Calculated properties

crystal & space group & case & method & result \\
\hline
Bi2In3O8 & Pm & - & r2SCAN meta-GGA & volume 14.7 Å³ per atom \\
CaAs2O6 & P-31m & - & r2SCAN+U, scaled to measurement & energy of Mn²⁺'s emission from r2SCAN+U 2.43 eV \\
InTeS & P2_1/c & - & r2SCAN+rVV10 & magnetic moment 0.00 μB per atom \\
Cu2InAlTe4 & I-4 & - & r2SCAN+rVV10 & calculated least direct gap 0.99 eV \\
BaUO3 & Pnma & (100) surface & r2SCAN+rVV10 & surface energy 0.86 J/m² \\
BiErO3 & Ibca & - & HSE06 hybrid DFT & volume 15.7 Å³ per atom \\
Pd7B3 & P6_3mc & (10-10) surface plane & RPBE & adsorption energy of H by RPBE -0.09 eV \\
NiZr2Ge2 & C2/m & face: (2 0 -1), rich: Ge & r2SCAN meta-GGA & surface energy of the lowest termination of (20−1) where Ge is richest 1.19 J/m²; work function of the lowest termination of (20−1) where Ge is richest 4.59 eV \\
ThCu6 & Pnma & - & r2SCAN meta-GGA & formation energy -0.14 eV per atom \\
Ga7ScLa24O48 & Cm & - & r2SCANh & volume 15.8 Å³ per atom \\
IrLa2Ge & P2_1/m & - & r2SCAN meta-GGA & bulk modulus 71 GPa \\
InSc3N2 & P6_3/mmc & (10-11) surface plane & r2SCAN meta-GGA & surface energy 1.49 J/m² \\
Au7Cu5 & P4/mmm & - & r2SCAN meta-GGA & shear modulus 27 GPa; Young's modulus 76 GPa \\
SnBi12O20 & I23 & - & HSE06 hybrid DFT & calculated least direct gap 4.04 eV; density 9.00 g/cm³; energy above competing phases 23 meV/atom \\
Fe7Sc3B2 & R-3m & - & r2SCAN meta-GGA & formation energy -0.26 eV per atom \\
Ga3ZnZr2 & Cm & (001) surface plane & r2SCAN meta-GGA & surface energy 1.59 J/m² \\